According to EAM (force field), FeCo8 in I4/mmm (+1% uniaxial strain along [110]) has an elastic strain energy of 0.129 meV atom⁻¹ and a uniaxial normal stress (compression negative) of 0.728 GPa.
At the r2SCAN level, ordered Cd0.5Zn0.5S0.5Se0.5 in P63mc, No. 186 (+1% biaxial strain in the (10-10) plane) shows an elastic strain energy of 1.372 meV atom⁻¹ and a half-trace of the in-plane stress tensor (compression negative) of 1.048 GPa.
According to PET-OMat-S (machine-learned potential), InGa5AsSb5 in P3m1, No. 156 (+1.2% uniaxial strain along [0001]) has an elastic strain energy of 1.181 meV atom⁻¹ and a uniaxial normal stress (compression negative) of 1.029 GPa.
At the rev-vdW-DF2 level, Sn2HfF8 in C2/m, No. 12 (-0.75% biaxial strain in the (001) plane) shows an elastic strain energy of 0.453 meV atom⁻¹ and a half-trace of the in-plane stress tensor (compression negative) of -0.414 GPa.
According to MACE-MPA-0 (machine-learned potential), Ti6CoPt in I4/mmm, No. 139 (+1% biaxial strain in the (001) plane) has an elastic strain energy of 1.195 meV atom⁻¹ and a half-trace of the in-plane stress tensor (compression negative) of 1.242 GPa.
According to r2SCAN, Sc6WO12 in R-3 (+2.4% biaxial strain in the (0001) plane) (remark: doubtful: two programs disagree under PBEsol) has an elastic strain energy of 11.96 meV atom⁻¹.
At the PET-OMat-S (machine-learned potential) level, LaBiS in P4/nmm, No. 129 (-2.4% biaxial strain in the (001) plane, other dimensions held) shows an elastic strain energy of 19.91 meV atom⁻¹ and a half-trace of the in-plane stress tensor (compression negative) of -4.990 GPa.
According to PET-OMAD-S (machine-learned potential), AgCu2In5 in Cm, No. 8 (-2.4% biaxial strain in the (001) plane, other dimensions held) has an elastic strain energy of 11.38 meV atom⁻¹ and a half-trace of the in-plane stress tensor (compression negative) of -4.042 GPa.
At the PBEsol level, Ti3Sb in Pm-3n (-2.4% biaxial strain in the (001) plane, other dimensions held) (remark: doubtful: two programs disagree under PBEsol) shows an elastic strain energy of 23.59 meV atom⁻¹.
At the PET-OMat-S (machine-learned potential) level, Zr3Fe2Cu in Cmmm (+1% biaxial strain in the (001) plane) shows an elastic strain energy of 2.029 meV atom⁻¹ and a half-trace of the in-plane stress tensor (compression negative) of 2.020 GPa.
According to EAM (force field), Co4Ni in Immm, No. 71 (+1.6% biaxial strain in the (100) plane) has an elastic strain energy of 6.947 meV atom⁻¹ and a half-trace of the in-plane stress tensor (compression negative) of 6.080 GPa.
According to PET-OMat-S+D3(BJ) (machine-learned potential), CuSiO3 in Pmma, No. 51 (-2.4% biaxial strain in the (001) plane) (remark: not the ground state) has an elastic strain energy of 6.959 meV atom⁻¹ and a half-trace of the in-plane stress tensor (compression negative) of -4.052 GPa.
At the optB88-vdW level, InGaMgO4 in R3m (+0.8% biaxial strain in the (0001) plane) shows an elastic strain energy of 1.341 meV atom⁻¹ and a half-trace of the in-plane stress tensor (compression negative) of 1.955 GPa.
According to PBEsol+D3(BJ), hexagonal La2O3 in P-3m1, No. 164 (+3% shear strain between [1-100] and [0001]) has an elastic strain energy of 3.213 meV atom⁻¹ and a σ_shear of 2.208 GPa.
At the PBEsol level, SrCF in C2/m, No. 12 (-4.5% biaxial strain in the (001) plane, other dimensions held) shows an elastic strain energy of 35.19 meV atom⁻¹ and a half-trace of the in-plane stress tensor (compression negative) of -7.669 GPa.
According to MACE-MPA-0 (machine-learned potential), Fe2PtNi9 in Cmmm, No. 65 (-1.5% uniaxial strain along [001]) has an elastic strain energy of 1.186 meV atom⁻¹ and a uniaxial normal stress (compression negative) of -2.168 GPa.
According to PBEsol, 2H delafossite CuAlO2 (+0.8% uniaxial strain along [11-20]) has an elastic strain energy of 0.387 meV atom⁻¹ and a uniaxial normal stress (compression negative) of 2.102 GPa.
According to SevenNet-l3i5 (machine-learned potential), MoIrNi in P21/m, No. 11 (-0.5% biaxial strain in the (001) plane) (remark: doubtful: it relaxed to a cell whose proportions differ from the given one's by over 8%) has an elastic strain energy of 0.287 meV atom⁻¹ and a half-trace of the in-plane stress tensor (compression negative) of -0.734 GPa.
According to PET-OMat-S (machine-learned potential), AgRu2Al3In in Amm2, No. 38 (+2.4% biaxial strain in the (001) plane) has an elastic strain energy of 9.276 meV atom⁻¹ and a half-trace of the in-plane stress tensor (compression negative) of 3.840 GPa.
At the LDA level, CrVZrN3 in P3m1 (-0.75% biaxial strain in the (0001) plane) shows an elastic strain energy of 1.570 meV atom⁻¹ and a half-trace of the in-plane stress tensor (compression negative) of -3.812 GPa.
At the MACE-MPA-0 (machine-learned potential) level, PbSb2O6 in P-31m (-1.5% biaxial strain in the (0001) plane) shows an elastic strain energy of 5.432 meV atom⁻¹ and a half-trace of the in-plane stress tensor (compression negative) of -3.825 GPa.
According to PET-OMAD-S (machine-learned potential), Zr2Ni12Si7 in P-3 (-2.4% biaxial strain in the (11-20) plane) has an elastic strain energy of 11.65 meV atom⁻¹ and a half-trace of the in-plane stress tensor (compression negative) of -6.660 GPa.
According to MACE-MPA-0 (machine-learned potential), PbO2 in I41/amd, No. 141 (+3% biaxial strain in the (100) plane) has an elastic strain energy of 12.77 meV atom⁻¹ and a half-trace of the in-plane stress tensor (compression negative) of 3.716 GPa.
According to PBEsol, NiFe3O6 in Cmmm, No. 65 (-4.5% uniaxial strain along [001], other dimensions held) (remark: doubtful) has an elastic strain energy of 20.66 meV atom⁻¹ and a uniaxial normal stress (compression negative) of -16.10 GPa.